## hcp-Ru STGB (20-21)[1-210] with Cl solute, solute concentration at the boundary of 1 atom/0.72 nm²
PBEsol results
remark: the same calculation in r2SCAN missed its lab check
energy change on moving the solute from a substitutional site in bulk Ru to the most stable segregation site: -1.44 eV